Simulation summary

## LiMgH3 in R-3
DFT (r2SCAN) results
ΔHf: -0.33 eV/atom

## CaNd4S5F4 in P4/nmm
DFT (r2SCAN) results
ΔHf: -3.22 eV/atom

## LiSiBO4 in C2221
DFT (r2SCAN) results
ΔHf: -2.75 eV/atom

## lutetium ruthenium carbide LuRu3C in Pm-3m
DFT (r2SCAN) results
ΔHf: -0.28 eV/atom

## intermetallic PaIr3Be in Pm-3m
DFT (r2SCAN) results
ΔHf: -0.59 eV/atom

## palladium phosphide PdP2 in C2/c
HSE06+D3 results
ΔHf: -0.58 eV/atom

## Nb2CN in R-3m
DFT-PBE results
ΔHf: -0.80 eV/atom

## thallium copper zirconium selenide TlCuZr2Se4 in R3m
DFT (r2SCAN) results
ΔHf: -1.06 eV/atom